DFT results

HfTiRuZn (space group I4/mmm) by r2SCAN+SOC → average DOS within approximately ±0.2 eV of the Fermi level 0.333 states/eV per atom
In4PAs2Sb (space group R3m) by r²SCAN → calculated band-gap energy 0.00 eV
Sr2IrGe (space group Amm2) by GGA-PBEsol → lowest ω_opt(Γ) (< 0 if imaginary) 61.13 1/cm, electron-phonon coupling parameter 0.326, electronic mean free path ℓ at 300 K 6.150 nm
Ba2AgAs (space group R-3m) by GGA-PBEsol (remark: doubtful) → ⟨ε∞⟩ 11.76, Tr(κL)/3 at 300 K 0.952 W/m-K, 300 K lattice thermal conductivity (LTC) transverse to the c axis 1.024 W/m-K, phonon thermal conductivity along the c-axis at 300 K 0.807 W/m-K, directionally averaged lattice thermal conductivity at 300 K without isotope scattering 0.953 W/m-K, long-wavelength index of refraction (isotropic average) 3.429